First-principles data

crystal; space group; system; theory; result
NaMo3Se3; P63/m; -1.5% biaxial strain in the (11-20) plane; GFN1-xTB (tight binding); "E_strained − E_unstrained 4.153 meV atom⁻¹; average of the two in-plane principal stresses (tension taken as positive) -2.390 GPa"
Ta2NbN3; P-6, #174; (10-10)-plane biaxial strain: -0.5%; PET-OMAD-S (machine-learned potential); "E_strained − E_unstrained 1.008 meV atom⁻¹; average of the two in-plane principal stresses (tension taken as positive) -2.849 GPa"
Ru2Ni2CuAl5; P2/m, #10; +2.4% uniaxial deformation along [001]; PET-OMat-S (machine-learned potential); "E_strained − E_unstrained 3.904 meV atom⁻¹; uniaxial stress (+ tensile, − compressive) 4.017 GPa"
greenockite (CdS); -; -2.4% uniaxial deformation along [0001]; Stillinger-Weber (force field); "E_strained − E_unstrained 5.040 meV atom⁻¹; uniaxial stress (+ tensile, − compressive) -2.706 GPa"
Ta2O5; Pmm2, #25; uniaxially strained by +1.6% along [010], zero transverse strain; DFT (PBE); "E_strained − E_unstrained 2.258 meV atom⁻¹; uniaxial stress (+ tensile, − compressive) 3.836 GPa"
stishovite (SiO2); P42/mnm, #136; uniaxially strained by +3% along [100], zero transverse strain; PET-OMat-S (machine-learned potential); "E_strained − E_unstrained 8.708 meV atom⁻¹; uniaxial stress (+ tensile, − compressive) 10.98 GPa"
GeBi4Te7; P-3m1; +2.25% shear strain between [1-100] and [0001]; GFN1-xTB (tight binding); "E_strained − E_unstrained 1.691 meV atom⁻¹; shear stress 0.932 GPa"
WTi3Si3Ge; Pm, #6; (001)-plane biaxial strain: +1.2%; PET-OMat-S (machine-learned potential); "E_strained − E_unstrained 3.190 meV atom⁻¹; average of the two in-plane principal stresses (tension taken as positive) 2.628 GPa"